DFT results

YCu (Pm-3m), (110) surface, 7.3 Å film / DFT (r2SCAN) / WF: 3.19 eV
NbH(0 0 1) surface (No. 139), 5.9 Å thick layer / DFT (LDA) / WF: 3.55 eV
LaSbTe (P4/nmm), (100) surface, 6.5 Å film / DFT (PBE) / WF: 4.21 eV
CoNiSi$_4$(1 1 0) surface (No. 141), 7.6 Å thick layer / DFT (LDA) / WF: 5.16 eV
marcasite-type RuAs$_2$(1 0 0) surface (No. 58), 8.1 Å thick layer / DFT (PBE) / WF: 4.81 eV
Nb$_2$AsP(1 0 0) surface (No. 44), 10.0 Å thick layer / optB88-vdW / WF: 4.84 eV
C1b NiMnSb(1 1 0) surface, 4.1 Å thick layer / DFT (r2SCAN) / WF: 4.44 eV
PdAuSn$_8$(1 0 0) surface (No. 21), 6.6 Å thick layer / DFT (PBE) / WF: 3.93 eV
t-Te(0001) surface, 9.9 Å thick layer / DFT (r2SCAN) / WF: 4.65 eV; vs observed: Te (P3121): work function = 4.73 eV (thermal work function)
full-Heusler VMn$_2$Al(1 1 0) surface, 6.1 Å thick layer / DFT (r2SCAN) (remark: doubtful) / WF: 4.94 eV
TaNbN(1 0 0) surface (No. 129), 7.8 Å thick layer / DFT (PBEsol) / WF: 3.72 eV
AuAg(0 1 0) surface (No. 59), 10.1 Å thick layer / DFT (PBEsol) / WF: 4.67 eV